{"compound": "Mg₅SSe₄", "space_group": "Immm", "system": "uniaxial strain ε = +3.6% along [010]", "method": "r²SCAN", "energy relative to the unstrained cell [meV/atom]": 7.687, "uniaxial stress, positive in tension [GPa]": 3.286}